{"compound": "TiN (100), bare", "system": "reaction IiPr → C9H15N2* + H* (by C-H scission, on the surface's metal atoms; IiPr = 1,3-diisopropylimidazol-2-ylidene), supercell area of 1.16 nm²", "method": "rev-vdW-DF2//r2SCAN+rVV10", "remark": "r2SCAN+rVV10 missed its lab check on barriers", "ΔE_TS (vs. separated reactants) [eV]": 0.13}
{"compound": "amorphous Si28B6P4O75 (BPSG, 3 B : 2 P : 14 Si)", "system": "reaction B-O + H2O → B-OH + H-O of one molecule with one B-O bond, lowest-lying among such bonds considered", "method": "r2SCAN+rVV10", "remark": "barely checked against measurements; the glass is a bond-switching model; probably about 0.2 eV too low, to judge by coupled cluster on molecules", "energy of the activated complex relative to the free gas and the bare glass [eV]": 0.24}
{"compound": "a-SiO2 slab with 4.1 surface OH per nm²", "system": "reaction O-H* + Ru(cymene)(chd) → O-Ru(cymene)(chd·H)* (Ru(cymene)(chd) = (1,3-cyclohexadiene)(p-cymene)ruthenium) at a full inhibitor layer of bis(dimethylamino)dimethylsilane (bound by SiMe2(NMe2)2 + H* → SiC4H12N* + C2H7N; 2.1 per nm²), supercell area of 1.45 nm²", "method": "optB88-vdW//r2SCAN+rVV10", "remark": "not checked against measurements; an unconfirmed saddle; one patch of a glass that a learned potential made; the slab has a lower form", "ΔE_TS (vs. separated reactants) [eV]": 0.56, "surface reaction barrier starting from the adsorbed state [eV]": 1.73, "inhibitor-induced shift in transition-state energy (inhibited minus uninhibited surface, each at its best site) [eV]": 1.54}
{"compound": "clean tungsten (110) surface", "system": "reaction [C2H3O2]* + HfCp2Me2 → Me* + [C2H3O2]Hf(C5H5)2Me* (HfCp2Me2 = bis(cyclopentadienyl)dimethylhafnium) at a full inhibitor layer of acetic acid (bound by AcOH → C2H3O2* + ½ H2; 7.4 per nm²), supercell area of 1.48 nm²", "method": "r2SCAN+rVV10", "remark": "not checked against measurements; from a constrained structure, not a true saddle", "ΔE_TS (vs. separated reactants) [eV]": 6.69, "surface reaction barrier starting from the adsorbed state [eV]": 7.18}
{"compound": "a-Al2O3 slab with 7.2 surface OH per nm²", "system": "reaction [C4H10O3P]* + Mo(PhEt)2 → [C4H10O3P]Mo(PhEt)* + PhEt (Mo(PhEt)2 = bis(ethylbenzene)molybdenum) at a full inhibitor layer of butylphosphonic acid (bound by BuPO3H2 + OH* → PC4H10O3* + H2O; 5.4 per nm²), less one molecule per cell,, supercell area of 1.11 nm²", "method": "r2SCAN+rVV10", "remark": "not checked against measurements; from a constrained structure, not a true saddle; one patch of a glass that a learned potential made; the products lie above the transition state; the reference layer relaxed to a lower form; the slab has a lower form", "ΔE_TS (vs. separated reactants) [eV]": 1.65}
{"compound": "a-Si3N4 surface bearing 4.3 NH2 groups and 4.3 NH groups per nm²", "system": "reaction [C2H3O2]* + Ru(EtCp)2 → EtCp* + [C2H3O2]Ru(EtCp) (Ru(EtCp)2 = bis(ethylcyclopentadienyl)ruthenium) at a full inhibitor layer of acetic acid (bound by AcOH + NH2* → C2H3O2* + NH3; 4.3 per nm²), supercell area of 1.16 nm²", "method": "ωB97M-V//r2SCAN+rVV10", "remark": "not checked against measurements; from a constrained structure, not a true saddle; its edge-sharing tetrahedra may be unusually reactive; one patch of a glass that a learned potential made; the slab has a lower form", "ΔE_TS (vs. separated reactants) [eV]": 5.03, "surface reaction barrier starting from the adsorbed state [eV]": 6.03}
{"compound": "a-HfO2 slab with 6.7 surface OH per nm²", "system": "reaction Hf(NEtMe)4 → HfC12H32N4(H)* (in which the surface's O-H bond parts, with what it took from the surface in brackets; Hf(NEtMe)4 = tetrakis(ethylmethylamido)hafnium) at a full inhibitor layer of bis(dimethylamino)dimethylsilane (bound by SiMe2(NMe2)2 + H* → SiC4H12N* + C2H7N; 1.7 per nm²), supercell area of 1.19 nm²", "method": "HSE06-D3(BJ)//r2SCAN+rVV10", "remark": "not checked against measurements; one patch of a glass that a learned potential made", "ΔE_TS (vs. separated reactants) [eV]": -0.55, "surface reaction barrier starting from the adsorbed state [eV]": 0.59, "inhibitor-induced shift in transition-state energy (inhibited minus uninhibited surface, each at its best site) [eV]": 1.21}
{"compound": "hydrogenated amorphous silicon carbonitride (SiCN:H) with 21% H (modelled as Si46N32C26H28)", "system": "reaction Si-C + HF → Si-F + H-C of one molecule with one Si-C bond, at one 2.03 Å bond picked for a low transition state, with the attacked Si bonded to 2 N and 2 C, and the leaving C to 4 Si at angles of 112°, 121° and 131° to the bond", "method": "r2SCAN on r2SCAN+rVV10 geometries", "remark": "barely checked against measurements; the glass is a bond-switching model; this glass's gap and easiest reactions may be those of defects; probably about 0.2 eV too low, to judge by coupled cluster on molecules", "energy of the activated complex relative to the free gas and the bare glass [eV]": 0.34, "activation energy relative to the molecule's lowest-energy state next to the bond [eV]": 0.29}